DFT results

| Compound | Case | Functional | Remark | Result |
|---|---|---|---|---|
| dehydrated amorphous SiO₂ with strained, exposed Si sites and 1.4 free OH/nm² | N atom (bonded to 2 C and Zr, and to Si of the surface) of intact adsorbed Zr(NEtMe)4, adsorbate coverage of 0.69 per nm² | HSE06 ΔSCF on r²SCAN+rVV10 geometries | its lab check passed, but had no case like this; one small patch, and a learned potential made the glass; the surface is metastable, as it has a lower form; at best metastable, as a reacted form is lower | EB(N 1s) (adsorbate-free surface E_vac = 0, calibrated to one experimental line) 404.61 eV |
| TiN(111)/orthorhombic Hf₀.₅Zr₀.₅O₂/TiN(111) stack with 5.6 additional O atoms per nm² | added N atom (bonded to 3 Ti at 2.00 to 2.29 Å and 2 Zr at 2.16 to 2.39 Å; 1.4 Å outside the electrode's outer plane that the polarization points away from) at interstitial N (1.4 Å outside the electrode's outer plane that the polarization points away from) in a stack | PBEsol ΔSCF on r²SCAN geometries | atoms' shifts narrowly missed their lab check; one small model of the interface; the oxide has a head-to-head domain wall; includes a wider rearrangement of the stack; atoms move off their sites | N 1s BE (vs. EF, calibrated to one measured line) 396.76 eV; N 1s CLS vs. the average BE in the defect-free electrode interior -0.48 eV; nitrogen 1s chemical shift excluding final-state screening, referred to the average photoemission line inside the electrode when the defect is not present -0.50 eV; final-state contribution to the N 1s core-level shift relative to the mean line inside the electrode without the defect 0.02 eV |
| β-Si3N4(0001) with 6.0 NH2 and 6.0 NH per nm² | N atom (in C6H18N3Zr; bonded to 2 H and Zr; accepting an H bond from N) of the adsorbed product of the step N-Zr(NEtMe)3* + NH3 → N-Zr(NH2)(NEtMe)2* + HNEtMe (earlier: Zr(NEtMe)4 binds at N-H and loses NEtMe as HNEtMe), coverage 0.67 per nm² | PBEsol ΔSCF on r²SCAN+rVV10 geometries | its lab check passed, but had no case like this; the product may have lower forms | EB(N 1s) (adsorbate-free surface E_vac = 0, calibrated to one experimental line) 401.18 eV; EB(N 1s) − EB(substrate N 1s) 0.63 eV |
| bare Cu(111) surface | N atom (in a molecule with no bond to the surface; bonded to 3 C) of intact adsorbed NEt3, adsorbate coverage of 1.14 per nm² | RPBE ΔSCF on r²SCAN+rVV10 geometries | its lab check passed, but had no case like this; a charge-transfer final state, so the main line may lie higher | N 1s binding energy (referenced to the Fermi level, calibrated to one measured line) 398.95 eV |